Computed values

At the MACE-MPA-0 (machine-learned potential) level, Fe3 Ta4 (P6/mmm) shows a minimum optical phonon frequency ω_min at the Γ point (imaginary modes negative) of 84.40 1/cm.
According to PBEsol, Fe5 In1 Mn2 (I4/mmm) (on the lattice of Mn2Fe5Al) has a C33 of 321.5 GPa, a C44 of 187.4 GPa, a largest atomic spin magnetic moment of 2.489 μB, a Voigt-Reuss-Hill Poisson ratio ν_VRH of 0.378, an aggregate compressional wave velocity VP of 6.317 km/s and a transverse wave speed cT in a polycrystalline solid of 2.801 km/s.
At the r2SCAN level, As1 F6 Ir1 (R-3) (remark: without LO-TO splitting) shows an ω_max(Γ) of 563 1/cm.
At the PBEsol level, Y3Sc2Al2N7 (I4/mmm) shows a heat of formation of -1.57 eV atom⁻¹.
According to PET-OMat-S (machine-learned potential), Th3P4-type zirconium(IV) nitride has a heat of formation of -1.58 eV atom⁻¹.
According to optPBE-vdW, As2 Bi1 Pd2 Sb1 (P21) has a volume per atom of 22.2 A^3/atom.
At the PBEsol level, Ti2RuGe2 (P4/mbm) shows a D(E) averaged from about 0.2 eV below to about 0.2 eV above EF of 0.642 states/eV per atom, a shear modulus (VRH average) of 92.44 GPa, a Hill Young's modulus EH of 235.0 GPa, a C11 of 300.5 GPa, a C12 of 151.9 GPa and a C13 of 115.4 GPa.
According to HSEsol, Mo1 Ti1 V4 (F-43m) has a D(E) averaged from about 0.2 eV below to about 0.2 eV above EF of 1.331 states/eV per atom.
According to WC, ZrTaNbSb (I4/mmm) (remark: doubtful: it includes the strain energy of another functional's geometry) has a heat of formation of -0.21 eV atom⁻¹.
At the PBEsol+DMFT level, Al5 Co4 Fe1 (P4/mmm) shows a largest persistent d-electron local moment in the paramagnet of 0.473 μB, a maximum equal-time d-shell moment of 1.671 μB and a mass enhancement factor of 1.488.
According to PBEsol, Al2 As1 P1 (Pmn21) (+1.2% uniaxial strain along [010]) has a minimum optical phonon frequency ω_min at the Γ point (imaginary modes negative) of 62.97 1/cm, a ⟨ε∞⟩ of 9.014 and an orientationally averaged refractive index in the long-wavelength limit of 3.002.
According to HSE06, Pd1 Si2 (Fm-3m) has a theoretical band gap of 0.00 eV.
At the LDA level, Ba3 Ga1 In2 Mg3 (P-62m) (+1% biaxial strain in the (11-20) plane) shows a theoretical band gap of 0.00 eV.
At the PBEsol+DMFT level, Al1 Co3 Sc2 (P63/mmc) shows a largest persistent d-electron local moment in the paramagnet of 0.264 μB, a maximum equal-time d-shell moment of 1.438 μB and a mass enhancement factor of 1.442.
At the r2SCAN level, Fe2 La4 Os1 Rh1 Si8 (Cm) shows a volume per atom of 18.6 A^3/atom.
At the PBEsol+DMFT level, Rh1 Sn2 (Cmce) (-1% uniaxial strain along [100]) shows a largest persistent d-electron local moment in the paramagnet of 0.020 μB, a maximum equal-time d-shell moment of 1.130 μB and a mass enhancement factor of 1.048.